When a C atom (bonded to 3 H and Al) of intact adsorbed AlHMe2 on monoclinic HfO2(-111) hydroxylated to 2.3 bridged and 2.3 terminal OH groups/nm² (coverage 0.76 per nm²) is calculated with HSE06 ΔSCF on r²SCAN+rVV10 geometries (remark: not checked against measurements; a bond of the surface opens), the core-level C 1s binding-energy shift (relative to C bonded to 3 H and Al in gaseous AlHMe2) is -1.88 eV.

When a C atom (in C4H10O2Sb; bonded to 2 H, O and C; C-O 1.44 Å, C-C 1.51 Å) of the adsorbed product of the step O-H* + Sb(OEt)3 → O-Sb(OEt)2* + EtOH on hydroxylated α-cristobalite SiO2(101) (single silanols, 4.9 OH/nm²) (coverage 0.61 per nm²) is calculated with r²SCAN ΔSCF on r²SCAN+rVV10 geometries (remark: not checked against measurements; the product may have lower forms; less sure, as electrons probably drifted into a level that the hole pulls down), the core-level C 1s binding-energy shift (relative to C bonded to 2 H, O and C in gaseous Sb(OEt)3) is 0.17 eV and the final-state (screening) part of the C 1s shift (relative to C bonded to 2 H, O and C in gaseous Sb(OEt)3) is -0.49 eV.